Q: What does HSE06 hybrid DFT give for the (10-11) surface of Cu3Ge (space group P63/mmc) (12.2 Å film)?
A: The density of electronic states g(E) within roughly 0.2 eV on either side of the Fermi level is 0.230 states/eV per atom.

Q: What does HSE12+SOC give for Sn5S8Se2 (space group No. 12) (remark: doubtful: the k-points may have missed a band edge, or a crossing of bands)?
A: The conduction-band effective mass is 0.40 mₑ.

Task: estimate the r2SCAN meta-GGA result for a (11-20)-oriented film of Fe3CoNi (approx. thickness 7 Å, Al instead of the outermost Fe).
Answer: work function 4.2 eV

Q: What does GGA-PBEsol give for the Fe5Ir(010) surface (space group No. 65) (thickness t = 8.6 Å)?
A: The net spin moment is 2.3 μB/atom.

Task: estimate the GGA-PBEsol result for the Ir8Rh(100) surface (space group No. 139) (thickness t = 8.1 Å).
Answer: work function 5.0 eV

Q: What does GGA-PBEsol give for the V2AuS4(110) surface (space group No. 44) (thickness t = 12.3 Å)?
A: The work function is 4.7 eV.

Task: estimate the GGA-PBEsol result for Ge substituting for Ga (site 2 of 3) in Ca2Au3Ga4Al (space group C222) (1 in 12).
Answer: energy of substitution 0.3 eV

Task: estimate the HSE06 hybrid DFT result for the Ba4IrCuZn2(11-20) surface (space group No. 187) (thickness t = 11.1 Å).
Answer: density of electronic states g(E) within roughly 0.2 eV on either side of the Fermi level 0.512 states/eV per atom

Task: estimate the r2SCAN meta-GGA result for a Li_{Zn} center (next to 2 Ag, 2 Ti and 8 Zn) in TiAgZn6 (space group No. 123) (substitution level 1/24).
Answer: a 4.070 Å, c lattice constant 7.092 Å, average distance from the dopant site to its 12 nearest neighbors 2.757 Å and change in cell volume per atom -0.101 %

Task: estimate the HSE06 hybrid DFT result for a (100)-oriented film of Y2Au2Pb (approx. thickness 8 Å, Cd instead of the outermost Au).
Answer: theoretical energy gap 0.0 eV

Task: estimate the HSE06 hybrid DFT result for the (010) surface of Ga3Al2N2Sb3 (space group Cm) (5.7 Å film).
Answer: theoretical energy gap 1.1 eV

Q: What does GGA-PBEsol give for a Sr_{Ca} center in CaCoF5 (space group No. 15) (substitution level 1/4) (remark: not the ground state; doubtful)?
A: The theoretical width of the largest electronic gap close to E_F is 0.659 eV.